Simulation summary

Calculations on neutral antisite molybdenum on the cobalt sublattice in Mo6CoPt (P4/mmm, tetragonal) (32-atom cell, from the pure elements) with HSE06 (remark: doubtful: it includes the strain energy of another functional's geometry) yield a formation energy of -2.78 eV. Calculations on neutral antisite yttrium on the lanthanum sublattice (site 1 of 2) in La2Y2Sc2O9 (Cm, monoclinic) (30-atom cell, from the pure elements) with PBEsol yield a formation energy of -0.43 eV. With LDA, we obtain for a neutral Cs vacancy in CsBiSTe (R3m) (28-atom cell, from the pure elements) (remark: doubtful: it includes the strain energy of another functional's geometry) a formation energy of 3.15 eV. Calculations on a neutral Cu-on-Ag antisite (next to 2 Ag, 6 Cu and 4 Sn) in Ag2Cu3NiSn2 (Pm) (32-atom cell, from the pure elements) with PBEsol yield a formation energy of -0.16 eV. Calculations on neutral interstitial germanium in GeSb4S7 (P-3m1, trigonal) (36-atom cell, from the pure elements) with LDA (remark: doubtful: it includes the strain energy of another functional's geometry) yield a formation energy of 1.31 eV. Calculations on a neutral mercury vacancy in Pd5HgSe (P4/mmm, tetragonal) (28-atom cell, from the pure elements) with r2SCAN+SOC yield a formation energy of 2.31 eV. With PBEsol, we obtain for a neutral potassium vacancy in KCu2BiCl6 (R-3, rhombohedral) (40-atom cell, from the pure elements) a formation energy of 3.48 eV. With r²SCAN, we obtain for a neutral Sn vacancy (next to 4 Au and 2 Cu) in Au4CuInSn6 (P1) (24-atom cell, from the pure elements) a formation energy of 1.22 eV. Calculations on neutral antisite gallium on the hafnium sublattice (site 1 of 2) in Hf2GaN (R3m, rhombohedral) (28-atom cell, from the pure elements) with vdW-DF3-opt2 (remark: doubtful: it includes the strain energy of another functional's geometry) yield a formation energy of 2.83 eV. Calculations on a neutral niobium vacancy in Ta4Nb2C3 (P31m, trigonal) (27-atom cell, from the pure elements) with PET-OMAD-S (machine-learned potential) yield a formation energy of 4.48 eV. With PBEsol, we obtain for a neutral Pd vacancy in La2Pd2Au3 (C2/m) (28-atom cell, from the pure elements) a formation energy of 1.12 eV. With PET-OMat-S (machine-learned potential), we obtain for a neutral aluminum vacancy in ordered Ga0.75Al0.25As0.875Sb0.125 (Pmm2, orthorhombic) (32-atom cell, from the pure elements) a formation energy of 3.29 eV.